VMnCuO4 (Cmcm, orthorhombic)
functional: r²SCAN+U
2p orbital population per O atom (occupied states): 5.0
oxygen 2p band centre (filled states only, valence band top at zero): -4.99 eV

W2KRb3S8 (P-3m1, trigonal)
functional: r²SCAN+rVV10
4p orbital population per Rb atom (occupied states): 6.0
rubidium 4p band centre (filled states only, valence band top at zero): -10.11 eV
3p orbital population per K atom (occupied states): 6.0
potassium 3p band centre (filled states only, valence band top at zero): -12.81 eV
5d orbital population per W atom (occupied states): 4.6
3p orbital population per S atom (occupied states): 4.7

Mg4Pd2In3 (C2/m)
functional: r2SCAN
4d orbital population per Pd atom (occupied states): 9.5
centroid of the occupied Pd 4d PDOS (E_F = 0): -3.50 eV
5s orbital population per In atom (occupied states): 1.4
centroid of the occupied In 5s PDOS (E_F = 0): -5.87 eV
5p orbital population per In atom (occupied states): 2.9
centroid of the occupied In 5p PDOS (E_F = 0): -2.83 eV

Ga5Cu6Hf3 (Immm, orthorhombic)
functional: r2SCAN
5d orbital population per Hf atom (occupied states): 3.1
centroid of the occupied Hf 5d PDOS (E_F = 0): -2.46 eV
3d orbital population per Cu atom (occupied states): 9.7
centroid of the occupied Cu 3d PDOS (E_F = 0): -3.57 eV
4s orbital population per Ga atom (occupied states): 1.1
centroid of the occupied Ga 4s PDOS (E_F = 0): -7.30 eV

SnPaI6 (C2/m, monoclinic)
functional: r²SCAN+rVV10
5p orbital population per I atom (occupied states): 5.2
iodine 5p band centre (filled states only, valence band top at zero): -2.63 eV

Ni3GeSe2S2 (C2)
functional: r2SCAN
3d orbital population per Ni atom (occupied states): 8.7
nickel 3d band centre (filled states only, valence band top at zero): -2.12 eV
4s orbital population per Ge atom (occupied states): 1.4
germanium 4s band centre (filled states only, valence band top at zero): -9.95 eV
4p orbital population per Ge atom (occupied states): 2.2
4p orbital population per Se atom (occupied states): 4.6

C17H17NO4Zn (C2, monoclinic)
functional: r²SCAN+rVV10
2p orbital population per N atom (occupied states): 3.8
nitrogen 2p band centre (filled states only, valence band top at zero): -5.13 eV
1s orbital population per H atom (occupied states): 0.7
hydrogen 1s band centre (filled states only, valence band top at zero): -5.59 eV
3d orbital population per Zn atom (occupied states): 10
zinc 3d band centre (filled states only, valence band top at zero): -4.16 eV

K2CsTe2 (P21/m, monoclinic)
functional: r²SCAN+rVV10
5p orbital population per Cs atom (occupied states): 6.0
centroid of the occupied Cs 5p PDOS (E_F = 0): -10.04 eV
3p orbital population per K atom (occupied states): 6.0
centroid of the occupied K 3p PDOS (E_F = 0): -14.95 eV
5s orbital population per Te atom (occupied states): 1.9
centroid of the occupied Te 5s PDOS (E_F = 0): -10.51 eV

MnLa4Si3O13 (P63, hexagonal)
functional: r²SCAN+U
5d orbital population per La atom (occupied states): 1.1
lanthanum 5d band centre (filled states only, valence band top at zero): -2.99 eV
4f orbital population per La atom (occupied states): 0.2
lanthanum 4f band centre (filled states only, valence band top at zero): -2.01 eV
3d orbital population per Mn atom (occupied states): 5.1
manganese 3d band centre (filled states only, valence band top at zero): -1.78 eV

InAuCa (P-6m2, hexagonal)
functional: r2SCAN
5d orbital population per Au atom (occupied states): 9.7
centroid of the occupied Au 5d PDOS (E_F = 0): -4.52 eV
5s orbital population per In atom (occupied states): 1.5
centroid of the occupied In 5s PDOS (E_F = 0): -5.53 eV
5p orbital population per In atom (occupied states): 2.8
centroid of the occupied In 5p PDOS (E_F = 0): -2.10 eV

Tl2Ca2N (P-3m1, trigonal)
functional: r2SCAN
6s orbital population per Tl atom (occupied states): 1.6
centroid of the occupied Tl 6s PDOS (E_F = 0): -5.75 eV
6p orbital population per Tl atom (occupied states): 1.8
centroid of the occupied Tl 6p PDOS (E_F = 0): -2.16 eV
2p orbital population per N atom (occupied states): 4.9
centroid of the occupied N 2p PDOS (E_F = 0): -1.47 eV

C15H22AlNO (P-1, triclinic)
functional: r²SCAN+rVV10
2p orbital population per N atom (occupied states): 3.6
nitrogen 2p band centre (filled states only, valence band top at zero): -2.97 eV
1s orbital population per H atom (occupied states): 0.7
hydrogen 1s band centre (filled states only, valence band top at zero): -5.11 eV
3p orbital population per Al atom (occupied states): 1.2
aluminum 3p band centre (filled states only, valence band top at zero): -3.51 eV

Ba2NiPd3Sb4 (P-4m2)
functional: r2SCAN
5p orbital population per Ba atom (occupied states): 6.0
centroid of the occupied Ba 5p PDOS (E_F = 0): -13.48 eV
3d orbital population per Ni atom (occupied states): 9.0
centroid of the occupied Ni 3d PDOS (E_F = 0): -1.37 eV
4d orbital population per Pd atom (occupied states): 9.4
centroid of the occupied Pd 4d PDOS (E_F = 0): -3.24 eV

YCuIn (P63/mmc)
functional: r2SCAN
4d orbital population per Y atom (occupied states): 2.1
centroid of the occupied Y 4d PDOS (E_F = 0): -2.16 eV
3d orbital population per Cu atom (occupied states): 9.7
centroid of the occupied Cu 3d PDOS (E_F = 0): -3.02 eV
5s orbital population per In atom (occupied states): 1.2
centroid of the occupied In 5s PDOS (E_F = 0): -5.91 eV

MoCaN3 (C2/m, monoclinic)
functional: r2SCAN
4d orbital population per Mo atom (occupied states): 3.9
molybdenum 4d band centre (filled states only, valence band top at zero): -4.24 eV
2p orbital population per N atom (occupied states): 4.0
nitrogen 2p band centre (filled states only, valence band top at zero): -3.48 eV

CaNiCN (P4/nmm)
functional: r2SCAN
3d orbital population per Ni atom (occupied states): 8.8
centroid of the occupied Ni 3d PDOS (E_F = 0): -2.59 eV
2p orbital population per C atom (occupied states): 3.1
centroid of the occupied C 2p PDOS (E_F = 0): -6.27 eV
2p orbital population per N atom (occupied states): 4.2
centroid of the occupied N 2p PDOS (E_F = 0): -5.08 eV

Co5Hf3B2 (P4/mbm, tetragonal)
functional: r2SCAN
5d orbital population per Hf atom (occupied states): 3.1
centroid of the occupied Hf 5d PDOS (E_F = 0): -2.96 eV
3d orbital population per Co atom (occupied states): 7.8
centroid of the occupied Co 3d PDOS (E_F = 0): -2.50 eV
2p orbital population per B atom (occupied states): 2.7
centroid of the occupied B 2p PDOS (E_F = 0): -4.35 eV

Ga3Ni2 (P-3m1, trigonal)
functional: r2SCAN
3d orbital population per Ni atom (occupied states): 8.9
centroid of the occupied Ni 3d PDOS (E_F = 0): -2.28 eV
4s orbital population per Ga atom (occupied states): 1.1
centroid of the occupied Ga 4s PDOS (E_F = 0): -7.20 eV
4p orbital population per Ga atom (occupied states): 2.2
centroid of the occupied Ga 4p PDOS (E_F = 0): -4.20 eV

Zn2Ag (Cmcm, orthorhombic)
functional: r2SCAN
4d orbital population per Ag atom (occupied states): 9.9
centroid of the occupied Ag 4d PDOS (E_F = 0): -5.39 eV
3d orbital population per Zn atom (occupied states): 10
centroid of the occupied Zn 3d PDOS (E_F = 0): -7.80 eV

Ru19Y5P12 (P-62m, hexagonal)
functional: r2SCAN
4d orbital population per Y atom (occupied states): 2.1
centroid of the occupied Y 4d PDOS (E_F = 0): -2.81 eV
4d orbital population per Ru atom (occupied states): 7.4
centroid of the occupied Ru 4d PDOS (E_F = 0): -2.64 eV
3p orbital population per P atom (occupied states): 3.4
centroid of the occupied P 3p PDOS (E_F = 0): -5.11 eV

Mg2RuIn (Immm)
functional: r2SCAN
4d orbital population per Ru atom (occupied states): 7.9
centroid of the occupied Ru 4d PDOS (E_F = 0): -1.75 eV
5s orbital population per In atom (occupied states): 1.3
centroid of the occupied In 5s PDOS (E_F = 0): -6.21 eV
5p orbital population per In atom (occupied states): 2.7
centroid of the occupied In 5p PDOS (E_F = 0): -3.20 eV

C7H7CuNO6 (C2/c)
functional: r²SCAN+rVV10
2p orbital population per C atom (occupied states): 2.4
carbon 2p band centre (filled states only, valence band top at zero): -5.64 eV
2p orbital population per O atom (occupied states): 4.8
oxygen 2p band centre (filled states only, valence band top at zero): -3.98 eV

Co4YSi (P-6m2, hexagonal)
functional: r2SCAN
4d orbital population per Y atom (occupied states): 2.3
centroid of the occupied Y 4d PDOS (E_F = 0): -2.86 eV
3d orbital population per Co atom (occupied states): 7.8
centroid of the occupied Co 3d PDOS (E_F = 0): -2.68 eV
3p orbital population per Si atom (occupied states): 3.2
centroid of the occupied Si 3p PDOS (E_F = 0): -4.10 eV

BiIn2GaS6 (P21/m)
functional: r²SCAN+rVV10
6s orbital population per Bi atom (occupied states): 1.9
bismuth 6s band centre (filled states only, valence band top at zero): -9.70 eV
6p orbital population per Bi atom (occupied states): 2.2
5s orbital population per In atom (occupied states): 0.9
indium 5s band centre (filled states only, valence band top at zero): -5.81 eV
5p orbital population per In atom (occupied states): 1.6